Simulation summary

At the PBE level, cubic Ru3Pt (Pm-3m, cubic) (with the lattice vectors of Fe3Pt) shows a density of states within about 0.2 eV of the Fermi level of 0.850 states/eV per atom and a mean Fermi velocity of 6.818 10⁵ m/s. At the PBEsol level, TiNbO4 (Cmmm) (+3% uniaxial strain along [001], other dimensions held) shows a density of states within about 0.2 eV of the Fermi level of 0.657 states/eV per atom. At the LDA level, rocksalt InAs shows a density of states within about 0.2 eV of the Fermi level of 0.554 states/eV per atom and a mean Fermi velocity of 8.666 10⁵ m/s. At the LDA level, hexagonal SnReS4 (P-6m2, hexagonal) shows a density of states within about 0.2 eV of the Fermi level of 0.390 states/eV per atom. At the PBEsol level, beta′-AgZn (Pm-3m) (+2.25% shear strain between [001] and [110]) shows a density of states within about 0.2 eV of the Fermi level of 0.239 states/eV per atom, a mean Fermi velocity of 14.22 10⁵ m/s, an energy relative to the unstrained cell of 1.072 meV/atom and a shear stress of 1.335 GPa. At the PBEsol level, hexagonal IrCo7 (P-6m2, hexagonal) (+3% biaxial strain in (0001), no Poisson relaxation) shows a density of states within about 0.2 eV of the Fermi level of 1.025 states/eV per atom, a spin polarisation near the Fermi level of -44.67 %, a largest spin moment on one atom of 1.808 μB, an energy relative to the unstrained cell of 33.70 meV/atom and a mean in-plane stress, positive in tension of 16.11 GPa. At the LDA level, orthorhombic Hf2Ti7 (Amm2, orthorhombic) (+1% [100] uniaxial strain) shows a density of states within about 0.2 eV of the Fermi level of 0.950 states/eV per atom, an energy relative to the unstrained cell of 0.899 meV/atom and a uniaxial stress, positive in tension of 2.256 GPa. At the rSCAN level, hexagonal MoReSe4 (P-6m2, hexagonal) shows a density of states within about 0.2 eV of the Fermi level of 0.370 states/eV per atom, a spin polarisation near the Fermi level of 80.68 % and a largest spin moment on one atom of 0.906 μB. At the PBEsol level, trigonal InPN2 (P3m1, trigonal) (with the lattice vectors of InBN2) shows a density of states within about 0.2 eV of the Fermi level of 0.431 states/eV per atom and a mean Fermi velocity of 3.304 10⁵ m/s. At the PW91 level, A15 Ti3Ir shows a density of states within about 0.2 eV of the Fermi level of 1.417 states/eV per atom. According to r2SCAN+rVV10, osbornite (TiN) has a density of states within about 0.2 eV of the Fermi level of 0.404 states/eV per atom and a mean Fermi velocity of 7.378 10⁵ m/s. According to AM05, tetragonal Co3Cu (I4/mmm, tetragonal) (ε_biax = +1.6% in the (110) plane) has a density of states within about 0.2 eV of the Fermi level of 1.337 states/eV per atom, a mean Fermi velocity of 2.372 10⁵ m/s, a spin polarisation near the Fermi level of -76.50 % and a largest spin moment on one atom of 1.662 μB. According to RPBE, cubic CoNiCuIn (F-43m, cubic) has a density of states within about 0.2 eV of the Fermi level of 1.422 states/eV per atom, a mean Fermi velocity of 2.361 10⁵ m/s, a spin polarisation near the Fermi level of -68.96 % and a largest spin moment on one atom of 1.404 μB. At the r2SCAN level, tetragonal W3Ni2 (I4/mmm, tetragonal) (remark: doubtful) shows a density of states within about 0.2 eV of the Fermi level of 0.344 states/eV per atom. According to PBE, SnGe3 (P-4m2) (-1% biaxial strain in the (100) plane) has a density of states within about 0.2 eV of the Fermi level of 0.064 states/eV per atom, an energy relative to the unstrained cell of 1.944 meV/atom and a mean in-plane stress, positive in tension of -1.171 GPa. At the PBE level, hexagonal Ru2Ni (P6_3/mmc, hexagonal) shows a density of states within about 0.2 eV of the Fermi level of 1.129 states/eV per atom. According to rev-vdW-DF2, GeIn2S2Te2 (R3m) (on the lattice of GeAs2S2Te2) has a density of states within about 0.2 eV of the Fermi level of 0.542 states/eV per atom. According to r2SCAN, rhombohedral ordered Sn0.1Ge0.9 (R3m, rhombohedral) (-3.6% [1-100] uniaxial strain) (remark: doubtful: the k-mesh, or the interpolation on it, may be too coarse) has a density of states within about 0.2 eV of the Fermi level of 0.035 states/eV per atom. According to PBE+D3(BJ), rhombohedral AgGaSeTe (R3m, rhombohedral) (with the lattice vectors of InGaSeTe) has a density of states within about 0.2 eV of the Fermi level of 0.809 states/eV per atom and a mean Fermi velocity of 3.681 10⁵ m/s. According to PBEsol, trigonal HfTa2C3 (P-3m1, trigonal) has a density of states within about 0.2 eV of the Fermi level of 0.274 states/eV per atom. According to PBE, AlB2-type ZrB2 (P6/mmm, hexagonal) has a density of states within about 0.2 eV of the Fermi level of 0.099 states/eV per atom, a Drude plasma energy (mean over directions) of 4.381 eV, a Drude plasma energy (in the basal plane) of 4.451 eV, a Drude plasma energy (along c) of 4.237 eV, a resistivity times mean free path, ρλ (mean over directions) of 23.18 10⁻¹⁶ Ω m² and a resistivity times mean free path, ρλ (in the basal plane) of 22.37 10⁻¹⁶ Ω m². According to PBE, TlSe (Pm-3m) has a density of states within about 0.2 eV of the Fermi level of 0.918 states/eV per atom, a mean Fermi velocity of 4.996 10⁵ m/s and an energy relative to the I4/mcm structure of 197.8 meV/atom. According to PBEsol, tetragonal Li4NbO4 (I4/m, tetragonal) (+1.5% biaxial strain in (001), no Poisson relaxation) (remark: doubtful: the k-mesh, or the interpolation on it, may be too coarse) has a density of states within about 0.2 eV of the Fermi level of 0.031 states/eV per atom. At the WC level, tetragonal Sr2TiTaO6 (P4/mmm, tetragonal) shows a density of states within about 0.2 eV of the Fermi level of 0.203 states/eV per atom. At the LDA level, GaBPAs (P3m1) (-2.4% biaxial strain in the (0001) plane) shows a density of states within about 0.2 eV of the Fermi level of 0.190 states/eV per atom, a mean Fermi velocity of 4.376 10⁵ m/s, an energy relative to the unstrained cell of 13.58 meV/atom and a mean in-plane stress, positive in tension of -5.249 GPa. At the PBE level, TiNb3Ru4 (P4/mmm) shows a density of states within about 0.2 eV of the Fermi level of 1.134 states/eV per atom. At the r2SCAN+SOC level, tetragonal Tl5Sb4Bi (I-4m2, tetragonal) shows a density of states within about 0.2 eV of the Fermi level of 0.148 states/eV per atom. According to r2SCAN, face-centered cubic Ni has a density of states within about 0.2 eV of the Fermi level of 1.222 states/eV per atom, a mean Fermi velocity of 3.561 10⁵ m/s, a spin polarisation near the Fermi level of -77.09 %, a shear modulus (Hill average) of 109.2 GPa, a Young's modulus (Hill average) of 280.8 GPa and an elastic constant C11 of 310.3 GPa. In the lab, it shows a shear modulus of 80 GPa, a Young's modulus of 210 GPa (approximate) and a C11 of 250 GPa (rounded values). According to RPBE, tetragonal NiPb3P4 (I-42m, tetragonal) (ε_biax = +2% in the (100) plane) has a density of states within about 0.2 eV of the Fermi level of 0.304 states/eV per atom. At the PBEsol level, tetragonal CsInSn2O6 (P4/mmm, tetragonal) (remark: doubtful) shows a density of states within about 0.2 eV of the Fermi level of 0.056 states/eV per atom. At the rSCAN level, TaNbCo6 (P-6m2) (+1.5% uniaxial strain along [11-20], other dimensions held) shows a density of states within about 0.2 eV of the Fermi level of 0.886 states/eV per atom. According to PBE, trigonal CoAuCu (P3m1, trigonal) (at a pressure of 10 GPa) has a density of states within about 0.2 eV of the Fermi level of 0.891 states/eV per atom and a largest spin moment on one atom of 1.800 μB.